Formula, Symmetry, Case, Method, Remark, Result
CHfNZr, No. 99, -, rev-vdW-DF2, -, density of electronic states g(E) within roughly 0.4 eV on either side of the Fermi level 0.238 states/eV per atom
AuNi₂Sc, No. 123, "neutral gold vacancy (V(Au)), 32-atom supercell", r2SCAN, doubtful, density of electronic states g(E) within roughly 0.4 eV on either side of the Fermi level 0.175 states/eV per atom
IrPtGe2, P21/m, "neutral Ge vacancy (6-fold site), 32-atom cell", HSE06, -, density of electronic states g(E) within roughly 0.4 eV on either side of the Fermi level 0.247 states/eV per atom
Pt₂Si, No. 157, "lithium-on-silicon substitution (Li(Si)) (9-fold site), 1/9 substitution", WC, -, density of electronic states g(E) within roughly 0.4 eV on either side of the Fermi level 0.330 states/eV per atom
LuPt5As, P4/mmm, -, WC, -, density of electronic states g(E) within roughly 0.4 eV on either side of the Fermi level 0.267 states/eV per atom
C₄NbSi₂W, No. 156, "neutral tungsten vacancy (V(W)), 32-atom supercell", r2SCAN+SOC, -, density of electronic states g(E) within roughly 0.4 eV on either side of the Fermi level 0.261 states/eV per atom
Fe5CoNi4, P4/mmm, -, PBEsol, -, density of electronic states g(E) within roughly 0.4 eV on either side of the Fermi level 0.991 states/eV per atom; near-EF spin polarization -19.12 %; largest local magnetic moment (spin contribution) 2.587 μ_B
Rh₃Sn₂Y, No. 183, "zinc-on-tin substitution (Zn(Sn)), 1/12 substitution", HSE06, -, density of electronic states g(E) within roughly 0.4 eV on either side of the Fermi level 0.268 states/eV per atom